Task: estimate the r²SCAN result for Si3N4 in P63/m (β-Si3N4 structure, uniaxial compression along [2-1-10], all other stress components relaxed) (remark: the structure may change to another form before the highest stress; past the peak, where the crystal may have given way).
Answer: (V − V0)/V0 at 26% strain in compression -17.4 %

Task: estimate the LAK on r2SCAN geometries result for an O atom (bonded to 2 In and 1 Zn at 1.94 to 2.10 Å) (the lower in coupling of 2 such) in amorphous InGaZnO4 (cooled at 3 K/ps) (defect-free, quenched sample 3) (remark: such values missed their lab check; a learned potential made the glass).
Answer: ¹⁷O quadrupolar coupling constant C_Q 4.25 MHz

Task: estimate the r2SCAN ΔSCF result for an O atom (of a hydroxyl; neighbours Zn at 1.94 Å (which has 3 O), Zn at 2.01 Å (4 O), Zn at 2.15 Å (4 O); H at 0.994 Å; 0.99 Å from the defect) at interstitial H (charge +1; as a hydroxyl; nearest metals Zn at 2.4 Å, Zn at 2.5 Å, Zn at 2.5 Å, Zn at 2.6 Å and Ga at 2.8 Å) in amorphous In-Ga-Zn-O (In:Ga:Zn = 1:3:6) (remark: a learned potential made the glass; without the cell's charged background, about 0.2 eV higher per unit of positive charge).
Answer: core-electron binding energy shift ΔCEBE of O 1s from the O mean in the defect-free film 2.02 eV

Task: estimate the LAK on r2SCAN geometries result for an In atom (bonded to 5 O; 2.77 Å from the defect) at interstitial H (charge +1; as a hydroxyl; nearest metals Ga at 2.7 Å, In at 2.8 Å, In at 2.8 Å, In at 2.8 Å and Zn at 2.9 Å) in amorphous In-Ga-Zn-O (In:Ga:Zn = 3:1:2) (remark: such values missed their lab check, which had only other elements; a learned potential made the glass; includes a lasting rearrangement of the glass).
Answer: quadrupole coupling constant C_Q of ¹¹⁵In 141 MHz

Q: What does r2SCAN-D4//ωB97X-D3(BJ) give for the gas-phase dissociative ionization e⁻ + PhNHMe → C6H6N (SMILES [NH]c1ccccc1) + CH3⁺ + 2 e⁻ (parent molecule: N-methylaniline)?
A: The thermochemical threshold at 0 K is 12.92 eV.

Task: estimate the HSE06-D3(BJ)//r2SCAN+rVV10 result for the reaction Al* + 3 HCOOH(g) → Al vacancy holding 3 H + Al(HCOO)3(g) at a top Al atom (originally bonded to 3 O) on clean α-Al2O3(0001) (A = 1.37 nm² per surface cell) (remark: r2SCAN+rVV10 missed its lab check on which materials etch).
Answer: overall ΔE per removed atom -1.80 eV

Q: What does ωB97X-D3(BJ) give for gaseous ZnMe2(thf) (name: dimethyl(tetrahydrofuran)zinc)?
A: The Zn partial atomic charge (Hirshfeld) is 0.43 e, the Hirshfeld charge per methyl ligand is -0.28 e and the Hirshfeld charge on the tetrahydrofuran ligand is 0.12 e.

Q: What does PBEsol on HSE06 geometries give for the V_O-C_N associate in Si2N2O in Cmc21 (charge +2, spin 1/2, about C1 symmetry, nucleus: O with 2 Si at 1.61 to 1.63 Å, 2.77 Å from the atom with the most spin)?
A: The ¹⁷O isotropic hyperfine coupling constant is -17.7 MHz, the b(¹⁷O) in A∥ = a + 2b is -3.99 MHz, the e²qQ/h for ¹⁷O is -4.76 MHz and the N↑ − N↓ in the atom's Voronoi cell is 0.027 electrons.

Task: estimate the PBEsol + non-self-consistent spin-orbit coupling on rescaled r2SCAN geometries result for a free-standing (10-10) nanofilm (thickness 0.71 nm) of Os in P63/mmc (atomic layers: 6, termination: Os (both surfaces), as-cut outer layer spacing: 0.79 Å) (remark: functionals differ widely on its moments).
Answer: DOS at EF 1.33 states/(eV atom)

Task: estimate the B2GP-PLYP-D3(BJ)//ωB97X-D3(BJ) result for the gas-phase dissociative electron attachment e⁻ + AlF3(NHMe2) → AlF3⁻ + HNMe2 (remark: not checked against measurements).
Answer: thermochemical threshold at 0 K 1.03 eV

Q: What does r2SCAN ΔSCF on r2SCAN+rVV10 geometries give for a Ru atom (in C10H9Ru; bonded to 10 C) of the adsorbed product of the step RuCp2 → C10H9Ru* + H* (RuCp2 dissociates at a C-H bond of a ring) on pristine ruthenium (0001) substrate (adsorbed at a surface density of 0.99 × 10¹⁴ per cm²) (remark: not checked against measurements; the product may have lower forms; less sure for a transition metal in a compound)?
A: The core-level Ru 3d5/2 binding-energy shift (relative to Ru bonded to 10 C in gaseous RuCp2, after adding the adsorbate-free surface's work function) is -0.49 eV, the initial-state part of the Ru 3d5/2 shift (relative to Ru bonded to 10 C in gaseous RuCp2, after adding the adsorbate-free surface's work function) is 1.64 eV and the final-state (screening) part of the Ru 3d5/2 shift (relative to Ru bonded to 10 C in gaseous RuCp2, after adding the adsorbate-free surface's work function) is -2.13 eV.

Q: What does r²SCAN give for an O atom (bonded to 3 In and 1 Ga; 3.22 Å from the defect) at interstitial H (charge -1; as H on metal; nearest metals In at 1.8 Å, In at 2.0 Å, Ga at 2.8 Å, In at 3.0 Å and Ga at 3.1 Å) in a-InGaO (In:Ga = 3:1) (remark: not checked against measurements; a learned potential made the glass; usually not the lowest form at this charge; without the cell's charged background, about 0.2 eV higher per unit of positive charge; with the core hole its sign may differ)?
A: The O 1s XPS binding energy shift (initial-state approximation) referenced to the mean of all O sites in the defect-free film is 0.65 eV and the defect-induced initial-state shift in the O 1s binding energy of the same atom is 0.05 eV.